First-principles data

[rVV10] GeBi₂SeTe₃ (#160), (112̄0) biaxial strain, ε = +3.6% (remark: without LO-TO splitting): highest-frequency Γ mode without LO–TO splitting = 164 cm^-1
[r2SCAN] Sn₂Si₂Ge (#160): average volume per atom = 26 Å³/atom
[PBEsol] LiHF (#12) (remark: doubtful): average volume per atom = 9 Å³/atom
[r2SCAN] Ta₂W (#139): elastic tensor component C13 = 185.1 GPa, elastic tensor component C33 = 332.9 GPa, elastic tensor component C44 = 52.16 GPa, Hill-averaged Poisson ratio = 0.381, polycrystalline longitudinal sound velocity = 4.237 km s⁻¹, shear sound speed (polycrystalline) = 1.857 km s⁻¹